Simulation summary

When Ge1 Mn5 in Cmmm is calculated with r2SCAN+rVV10 (remark: the magnetic order is undecided), the magnetic moment per atom is 0.4 μB/atom. We ran HSE on Al1 B2 Bi1 O6 in C2 and found that its magnetic moment per atom is 0.0 μB/atom. We ran r²SCAN on B1 Co1 W1 in Pnma and found that its magnetic moment per atom is 0.0 μB/atom. When cubic perovskite CsCaCl₃ is calculated with r2SCAN+rVV10, the magnetic moment per atom is 0.0 μB/atom. When Ag2 S4 Sn1 Sr1 in I222 is calculated with HSE, the magnetic moment per atom is 0.0 μB/atom. We ran r²SCAN on Gd8 Nb7 O32 Ta1 in C2 (remark: the magnetic order is undecided) and found that its magnetic moment per atom is 0.0 μB/atom. When Cs2 F6 Ga1 K1 in Fm-3m is calculated with r2SCAN+rVV10, the magnetic moment per atom is 0.0 μB/atom. We ran r²SCAN on La2 Mg1 O2 Se2 in Ibam and found that its magnetic moment per atom is 0.0 μB/atom. When B2 Nb1 Ni2 in Pmmn is calculated with r²SCAN (remark: the magnetic order is undecided), the magnetic moment per atom is 0.0 μB/atom. When Ta4Pd3Te16 in C2/m is calculated with r2SCAN+rVV10, the magnetic moment per atom is 0.0 μB/atom. When Pd1 Th2 in I4/mcm is calculated with r2SCAN+rVV10, the magnetic moment per atom is 0.0 μB/atom. We ran r²SCAN on La1 Nb3 O9 in Cmcm and found that its magnetic moment per atom is 0.0 μB/atom. When Mg2 Ru1 Sc2 in I4/mmm is calculated with r²SCAN, the magnetic moment per atom is 0.0 μB/atom. When Ge1 Pt7 in I-42m is calculated with r²SCAN, the magnetic moment per atom is 0.0 μB/atom. We ran r²SCAN on Sc4ZrV23Ge24 in C2 and found that its magnetic moment per atom is 0.0 μB/atom. When Co2 Ge1 Li1 in Fm-3m is calculated with r²SCAN, the magnetic moment per atom is 0.0 μB/atom. We ran r²SCAN on C4 Hf1 Nb3 in Pm-3m and found that its magnetic moment per atom is 0.0 μB/atom. We ran HSE06+D3 on Cr1 O56 Se7 Te16 in Cm and found that its magnetic moment per atom is 0.0 μB/atom. When Ga16 Ge8 S7 Te1 in I-4 is calculated with r2SCANh, the magnetic moment per atom is 0.0 μB/atom. We ran r²SCAN on Hf1 Mo1 Tc1 in Imma and found that its magnetic moment per atom is 0.0 μB/atom. We ran r2SCAN+rVV10 on Mo3Zn2N in P4132 and found that its magnetic moment per atom is 0.0 μB/atom. We ran HSEsol on Ag1 In1 Te2 in I-42d and found that its magnetic moment per atom is 0.0 μB/atom. When Cr1 Ni1 Te4 in C2/m is calculated with r2SCAN+rVV10, the magnetic moment per atom is 0.0 μB/atom. We ran r²SCAN on B2 Ga1 Ir5 Sc2 in P4/mbm and found that its magnetic moment per atom is 0.0 μB/atom. When In3 Ir1 in Pnma is calculated with r²SCAN, the magnetic moment per atom is 0.0 μB/atom. We ran r²SCAN on Ti5Re4Zn in P4/mmm and found that its magnetic moment per atom is 0.0 μB/atom. When B2 Ir7 Y3 in R-3m is calculated with r²SCAN, the magnetic moment per atom is 0.0 μB/atom. When B6 V5 in Cmmm is calculated with GGA-PBEsol, the magnetic moment per atom is 0.0 μB/atom. We ran r²SCAN on Ge1 Hf2 Sb3 in P-4m2 and found that its magnetic moment per atom is 0.0 μB/atom. When CaPtGa in Pnma is calculated with r²SCAN, the magnetic moment per atom is 0.0 μB/atom. When Mg31 P32 Ru32 Tl1 in Cm is calculated with GGA-PBEsol, the magnetic moment per atom is 0.0 μB/atom. When BaSi(PO4)2 in C2/m is calculated with r2SCAN+rVV10, the magnetic moment per atom is 0.0 μB/atom.